At the r2SCAN level, orthorhombic Os2BaSi2 [Fddd] shows an average net Bader charge per Ba atom of 1.33 e, an average net Bader charge per Os atom of -1.66 e and an average net Bader charge per Si atom of 1.00 e.
At the r2SCAN level, monoclinic Ga2Pd3Mg2 [C2/m] shows an average net Bader charge per Mg atom of 1.60 e, an average net Bader charge per Pd atom of -1.05 e and an average net Bader charge per Ga atom of -0.02 e.